Simulation summary

AgGaSTe (I212121, no. 24), point defect Bi_Te, 1 out of 8
functional: mBEEF
remark: doubtful: it includes the strain energy of another functional's geometry
energy of substitution: 1.52 eV

strontium lanthanum silver selenide SrLaAgSe3 (P21/m, no. 11), (0 1 0)-oriented surface, 8.5 Å thick
functional: HISS+SOC
conduction band minimum below the vacuum level: 2.91 eV

SrCuInSeS2 (Cmc21, no. 36)
functional: PET-OMat-S (machine-learned potential)
Voigt–Reuss–Hill shear modulus: 16.66 GPa
VRH Young's modulus: 44.37 GPa
highest Γ-point phonon frequency of the simulation cell: 253.3 cm-1
ΔE_mix vs. Cmcm SrCuInS3 and Cmcm SrCuInSe3: -4.581 meV per atom
Poisson's ratio from the Hill-averaged bulk and shear moduli: 0.332
polycrystalline P-wave velocity: 3.597 km/s

Ti-Ta-Mo compound Ti2TaMo3, (110) slab, about 9 Å thick, with tungsten in place of the outermost titanium
functional: HSE
E_vac − EF: 4.75 eV

rubidium manganese mercury chloride Rb2MnHgCl6 (Fm-3m, no. 225), (1 0 0)-oriented surface, 14.4 Å thick
functional: HISS
remark: not the ground state
maximum local spin moment: 4.602 μB

strontium dialuminate (C2/c, no. 15), point defect Sc_Al (site 2 of 2), 1 out of 8
functional: MACE-MPA-0 (machine-learned potential)
energy of substitution: -0.31 eV

Mg-Zn-Al compound Mg6ZnAl (P-6m2, no. 187)
functional: HSE
average DOS within approximately ±0.4 eV of the Fermi level: 0.322 states/eV per atom

Co3SiGe3 (Cm)
functional: HSE
remark: doubtful: the cell and its end members may not have kept one structure
ΔE_mix vs. C2/m Co3Ge4 and C2/m Co3Si4: 2.927 meV per atom